Q: What does PBE0-D3(BJ)//ωB97X-D3(BJ) give for gaseous YCp2 (name: bis(cyclopentadienyl)yttrium) (remark: not checked against measurements)?
A: The vertical ionization energy is 4.74 eV, the adiabatic ionization energy is 4.72 eV, the vertical electron affinity is 0.30 eV, the adiabatic electron affinity is 0.38 eV and the anion vertical detachment energy is 0.39 eV.